Calculated properties

## orthorhombic SrO₂ (Immm)
HSE06+BSE results
binding energy E_bind of the lowest momentum-direct exciton: 2.031 eV

## rhombohedral ZnAlInTiO₆ (R3)
G0W0+BSE results
binding energy E_bind of the lowest momentum-direct exciton: 0.736 eV
lowest bright exciton energy: 4.046 eV
n_BSE(589 nm): 2.121